Simulation summary

bimolecular gas-phase exchange RhCl3 + AlH(CH3)2 → RhHCl2 + Al(CH3)2Cl by CCSD(T)//ωB97X-D3(BJ) (remark: not checked against measurements; a ground state's spin is unsure; a large T1 diagnostic) → reaction enthalpy at 298 K -192.1 kJ/mol